{"compound": "MoAlB3", "space_group": "Cm", "method": "SevenNet-0 (machine-learned potential)", "lowest optical-branch frequency at the BZ center (negative for an imaginary mode) [cm^-1]": 179.4}
{"compound": "fluorite-type Al2Cu", "system": "+1.5% (001) biaxial strain", "method": "EAM (force field)", "lowest optical-branch frequency at the BZ center (negative for an imaginary mode) [cm^-1]": 300.0}